Calculated properties

AgCu2 intermetallic [Immm, no. 71] by PBEsol -> formation energy per atom 0.09 eV/atom
NaLi2MoF6 (sodium lithium molybdenum fluoride) [R-3, no. 148], uniaxial strain ∥ [0001]: +1.5% by LC-ωPBE -> max. atomic spin moment m_s 2.036 μ_B, total energy per atom referenced to zero strain 0.716 meV atom⁻¹, axial stress under uniaxial loading (tensile positive) 1.265 GPa
BaMnGe [P4/nmm], -2% biaxial strain in the (100) plane by r2SCAN+rVV10 -> theoretical band gap E_g 0.00 eV
HfAg5 intermetallic [P4/mmm, no. 123], (001) biaxial strain, ε = -1% by optB88-vdW -> electronic density of states near the Fermi level (within about 0.2 eV) 0.532 states/eV per atom, total energy per atom referenced to zero strain 0.830 meV atom⁻¹, average in-plane stress (σ_xx + σ_yy)/2 (tensile > 0) -0.906 GPa
TiPtO4 [I41md] by PBEsol -> directional harmonic mean hole mass ⟨1/m_h*⟩⁻¹ 1.371 m₀, modulus of rigidity (Hill average) 80.88 GPa, E_Hill 218.4 GPa, c11 460.1 GPa, c12 35.21 GPa
K2LiScBr6 (potassium lithium scandium bromide) [I4/m, no. 87] by r²SCAN -> direction-averaged optical dielectric constant 3.241, static refractive index n(0) averaged over directions 1.800, refractive index difference n_e − n_o -0.006
AuPbTeF [P4/nmm, no. 129], 6 GPa by PBEsol -> lowest optical phonon frequency at Γ (imaginary shown as negative) 17.82 cm^-1
W7Ge (tungsten germanide) [Pm-3, no. 200] by HSE06 -> electronic density of states near the Fermi level (within about 0.2 eV) 0.385 states/eV per atom
HfFe5 [F-43m] by HSE06 -> formation energy per atom -0.09 eV/atom
CsAgSnCl6 (cesium silver tin chloride) [P312, no. 149], under +6.75% shear between [11-20] and [1-100] by PET-MAD-S 1.6 (machine-learned potential) -> total energy per atom referenced to zero strain 1.575 meV atom⁻¹, stress in shear 0.216 GPa
Sr2Cu2ZrSe5 [C2/m] by HLE16 -> average electron effective mass 0.71 m₀
Ga3AsN2 [Cmc2_1, no. 36] by PET-MAD-S 1.6 (machine-learned potential) (remark: without LO-TO splitting) -> highest optical phonon frequency at Γ 601 cm^-1
Si2C [I-4m2, no. 119] by PBEsol -> electronic density of states near the Fermi level (within about 0.2 eV) 0.228 states/eV per atom
ordered Cd0.5Zn0.5GeSb2 [I-4, no. 82] by PET-OMat-S (machine-learned potential) -> formation energy per atom 0.02 eV/atom
Al2AsSbO8 [Cmmm, no. 65] by MN12-SX -> theoretical band gap E_g 4.30 eV
ordered AgGe0.5Si0.5Se2 [Fmm2, no. 42] by PBEsol -> atomic volume 24.0 Å³/atom